Simulation summary

According to r2SCAN, Sr3Cu2Au4 (space group C2/m, no. 12) has a states at Fermi level with spin-orbit coupling of 0.36 per eV per atom.